First-principles data

| Compound | Space group | Functional | Remark | Energy of formation [eV per atom] |
|---|---|---|---|---|
| orthorhombic BeAg2GeSe4 | Aem2 | revTPSS | doubtful: it includes the strain energy of another functional's geometry | -0.21 |
| Sr4CoAg3 | R-3m | hybrid DFT (HSE06) | not the ground state | -0.11 |
| monoclinic C26H12Cl4GaS14 | P21/m | PET-OMAD-S (machine-learned potential) | doubtful: it includes the strain energy of another functional's geometry | 0.03 |
| Ag3POSe3 | Cm | optB88-vdW | - | -0.30 |
| icosahedral boron arsenide (B6As) | - | optB88-vdW | - | -0.17 |
| trigonal Sc9Al3O2 | P-3m1 | DFT (PBEsol) | - | -1.16 |
| monoclinic WCr10 | C2/m | PET-OMat-S (machine-learned potential) | - | 0.03 |
| rhombohedral YZnPTe | R-3m | vdW-DF-C09 | doubtful: it includes the strain energy of another functional's geometry | -0.87 |
| monoclinic Pb2MgZnTe4 | Pm | PET-MAD-S 1.6 (machine-learned potential) | - | -0.57 |
| monoclinic C10H10Br6IN2P | C2/m | DFT-LDA | doubtful: it includes the strain energy of another functional's geometry | -0.20 |
| monoclinic AuSnAs | C2 | SevenNet-0 (machine-learned potential) | doubtful: it relaxed to a cell whose proportions differ from the given one's by over 8% | -0.07 |
| ZnIrH6 | R-3 | DFT (PBEsol) | - | 0.23 |